rev-vdW-DF2 gives NbS<sub>2</sub>F<sub>2</sub> (space group P-1) a formation energy per atom of -1.94 eV per atom.

PBEsol predicts that K<sub>2</sub>ZrCl<sub>2</sub>I<sub>4</sub> (space group C2/m) has a formation energy per atom of -1.59 eV per atom.